DFT results

At the DD-RSH-CAM level, Cu on Hf's site in HfSiO4 (space group I41/amd) shows a distance from the Cu atom to its nearest neighbour, O (charge +1) of 1.89 Å, a displacement of the Cu atom from the lattice site (charge +1) of 0.47 Å, a distance from the Cu atom to its nearest neighbour, O (charge -2) of 2.10 Å, a displacement of the Cu atom from the lattice site (charge -2) of 0.06 Å, a distance from the Cu atom to its nearest neighbour, O (charge -3) of 2.21 Å and a displacement of the Cu atom from the lattice site (charge -3) of 0.00 Å.